Formula, Symmetry, Method, Predicted Stokes shift ΔS for Eu²⁺ [eV], Predicted full width at half maximum of Eu²⁺ emission at 300 K [meV]
B6Ge2O16Sr3, "P-1, No. 2", an estimate of Eu²⁺'s light (r2SCAN+U ΔSCF and a learned potential's force constants), 0.53, 307
Sr3(BO3)2, R-3c, an estimate of Eu²⁺'s light (r2SCAN+U ΔSCF and a learned potential's force constants), 0.51, 285